Calculated properties

orthorhombic Sn$_{2}$Ag$_{3}$Ni$_{3}$ (Pmm2) by optB88-vdW → energy of formation 0.14 eV per atom
cubic In$_{3}$HfN$_{4}$ (Pm-3m) by MACE-MPA-0 (machine-learned potential) → energy of formation -0.14 eV per atom
SnS2 (I-42d) by PBEsol → energy of formation -0.33 eV per atom [experiment: SnS2 (P-3m1): formation enthalpy -0.577 eV/atom (298 K)]
CoNi2Cu2 (R3m) by PET-OMat-S (machine-learned potential) → energy of formation 0.03 eV per atom